Calculated properties

Nb(La) in tetragonal LaVO4 (I41/amd, tetragonal) (1 out of 6) was studied in SG4, where its substitution energy equals 5.70 eV. A (001)-oriented surface of tetragonal Ti2Mo (I4/mmm, tetragonal) (film thickness 9.4 Å) was studied in DFT-PBEsol, where its calculated E_gap equals 0.00 eV. Zn(Ag) in hexagonal SrAg2Al3 (P6/mmm, hexagonal) (1 out of 12) was studied in r2SCAN+SOC (remark: doubtful), where its mean density of states in a window of roughly ±0.4 eV centred on EF equals 0.244 states/eV per atom. A neutral Ga-on-S antisite in BaCu2GaS4 (I-42m) (32-atom cell) was studied in DFT-r2SCAN, where its mean density of states in a window of roughly ±0.4 eV centred on EF equals 0.297 states/eV per atom. V(Sc)^0 in hexagonal ordered ScTe0.5Se0.5 (P-6m2, hexagonal) (36-atom host supercell) was studied in DFT-PBEsol, where its mean density of states in a window of roughly ±0.4 eV centred on EF equals 0.694 states/eV per atom. Within r2SCAN+rVV10, rhombohedral BeZn3Se4 (R3m, rhombohedral) is found to have a calculated lowest direct bandgap of 2.303 eV. Within r2SCAN+SOC, monoclinic ordered Cs1.5K0.5AgSb0.5As0.5 (Pm, monoclinic) (remark: doubtful) is found to have an electron effective mass of 0.51 mₑ. Within DFT-r2SCAN, a (010)-oriented surface of monoclinic InAlTe3 (P21/c, monoclinic) (film thickness 12.2 Å) is found to have a mean distance to the closest neighbouring atom of 2.637 Å, a film thickness (nucleus to nucleus) of 11.52 Å and a shortest interatomic distance of 2.519 Å. Within DFT-HSE06, Cd(Ga) in tetragonal SrMgZnGa2 (I-4m2, tetragonal) (1 out of 10) is found to have a substitution energy of 0.57 eV. A (110)-oriented surface of tetragonal Ir4CoAl5 (P4/mmm, tetragonal) (film thickness 8.4 Å) was studied in DFT (LDA), where its work function Φ equals 5.17 eV. Within PET-MAD-S 1.6 (machine-learned potential), monoclinic ordered In0.2Ga0.4Al0.4As (Cm, monoclinic) is found to have a GH of 37.40 GPa, a VRH-averaged elastic modulus E of 96.29 GPa, an ω_max(Γ) of the simulation cell of 234.3 cm-1, a Poisson's ratio (Voigt–Reuss–Hill average) of 0.287, an aggregate compressional wave velocity VP of 4.640 km/s and a transverse elastic wave velocity in the polycrystal of 2.534 km/s. A (010)-oriented surface of monoclinic ordered Mg0.2Cd0.8Se (Cm, monoclinic) (film thickness 4.3 Å) was studied in PET-OMat-S+D3(BJ) (machine-learned potential), where its γ_surf equals 0.43 J/m². Within DFT-r2SCAN, Bi(Sb)^0 in cubic Ag4BiSb (F-43m, cubic) (48-atom host supercell) is found to have an average outward relaxation of the first-neighbor shell around the defect of 0.015 Å and a largest displacement magnitude among host-lattice atoms of 0.237 Å. Within MACE-MPA-0 (machine-learned potential), Sr2PdAu5Ga2 (P4mm) is found to have an ω_max(Γ) of the simulation cell of 212.7 cm-1. Within DFT-HSE06, Te(Se) in rhombohedral Y2PdSe (R-3m, rhombohedral) (1 out of 7) (remark: doubtful: it includes the strain energy of another functional's geometry) is found to have a substitution energy of 0.78 eV. Within PET-OMat-S (machine-learned potential), orthorhombic W3Mo2Ni (Amm2, orthorhombic) is found to have a bulk modulus B0 of 253 GPa. monoclinic Sc2SiGeO7 (P21, monoclinic) was studied in DFT-r2SCAN, where its crystal density equals 3.829 g cm⁻³, its mean distance to the closest neighbouring atom equals 1.749 Å, its cell length a equals 4.812 Å, its unit-cell parameter b equals 10.29 Å, its c-axis length equals 5.335 Å and its lattice angle β of the conventional cell equals 96.48 deg. Within DFT-HSE06, Li substituting for Al in NiAs-type AlP (P63/mmc) (1 in 18) is found to have a mean density of states in a window of roughly ±0.4 eV centred on EF of 0.228 states/eV per atom. Within WC, a (11-20)-oriented surface of trigonal NbTi2SiC4 (P3m1, trigonal) (film thickness 8.1 Å) is found to have a mean density of states in a window of roughly ±0.2 eV centred on EF of 0.366 states/eV per atom. Within DFT-r2SCAN, V(Sb)^0 (next to 2 Fe and 8 Zr) in monoclinic Zr10FeSb5 (C2, monoclinic) (32-atom host supercell) (remark: doubtful) is found to have a total spin moment ms of the cell of 3.792 μB. As(Ga)^0 in tetragonal ordered Ga0.5Al0.5As0.5Sb0.5 (P-4m2, tetragonal) (32-atom host supercell) was studied in DFT-HSE06, where its calculated gap between the highest occupied and lowest unoccupied levels equals 0.102 eV. Within DFT-HSE06, a (110)-oriented surface of orthorhombic TiSnS2Se2 (Imm2, orthorhombic) (film thickness 10.2 Å) (remark: doubtful: this k-mesh is coarse for a metal) is found to have a CBM depth below vacuum of 5.19 eV. A sheet of V2Sn3S10 (C2/m) (1 layer) was studied in r2SCAN+D3(BJ), where its heat of formation equals -0.68 eV atom⁻¹. tetragonal B4P3Sb (I-42m, tetragonal) was studied in GW (G0W0 from r2SCAN), where its calculated E_gap equals 1.70 eV.